First-principles data

compound & system & method & remark & initial-state indium 1s core-electron binding energy minus its mean value in the film without defects [eV] & initial-state contribution to the In 1s binding energy shift, referenced to the same atom with no defect present [eV] \\
\hline
amorphous 1:4:1 indium-gallium-zinc oxide & In atom (bonded to 6 O; 3.85 Å from the defect) at an O vacancy (charge 0; the missing O was bonded to 1 In, 2 Ga and 1 Zn; nearest metals Ga at 1.5 Å, Zn at 1.8 Å, In at 2.3 Å, Ga at 2.8 Å and Zn at 3.1 Å) & DFT (r2SCAN) & not checked against measurements; a learned potential made the glass; with the core hole its sign may differ & -0.51 & -0.03 \\
amorphous In-Ga-Zn oxide (In:Ga:Zn = 4:1:1) & In atom (bonded to 5 O; 3.87 Å from the defect) at an O vacancy holding two H (charge 0; as two H on metals; the missing O was bonded to 4 In; nearest metals In at 2.1 Å, In at 2.2 Å, In at 2.3 Å, In at 2.4 Å and Ga at 3.2 Å) & DFT (r2SCAN) & not checked against measurements; a learned potential made the glass; with the core hole its sign may differ & -0.16 & -0.02 \\